{"compound": "Dy3TaO7", "space_group": "C2221", "method": "r2SCAN", "density ρ [g/cm^3]": 8.89, "energy relative to the most stable decomposition products [meV per atom]": -11}
{"compound": "Br4GdI2Na3", "space_group": "P21/c, No. 14", "method": "r2SCAN", "bulk modulus [GPa]": 16}
{"compound": "HoITe", "space_group": "Pmmn, No. 59", "method": "HSE06", "remark": "4f levels left out", "theoretical E_g^dir [eV]": 2.06}
{"compound": "skutterudite Co2Ge3Se3", "method": "r2SCAN", "bulk modulus [GPa]": 106}
{"compound": "CuO24Pb7Zr8", "space_group": "P1, No. 1", "method": "B3LYP", "theoretical bandgap energy [eV]": 3.6}
{"compound": "CdCu2GeS3Te", "space_group": "Cm, No. 8", "method": "r2SCAN", "density ρ [g/cm^3]": 5.11, "energy relative to the most stable decomposition products [meV per atom]": 41, "energy of cohesion [eV atom⁻¹]": 3.40}
{"compound": "La2Pd4Cu3", "space_group": "Cmce", "method": "r2SCAN", "volume per atom [Å3/atom]": 18}
{"compound": "Mg4MnPd15", "space_group": "P4/mmm", "method": "r2SCAN", "remark": "the magnetic order is undecided", "largest atom-resolved magnetic moment [Bohr magnetons]": 4.17, "magnetisation μ_0M [T]": 0.00, "magnitude of the spin polarisation of the Fermi-level density of states [%]": 0.00, "energy advantage of parallel spin alignment over the best alternative arrangement [meV per magnetic atom]": -2}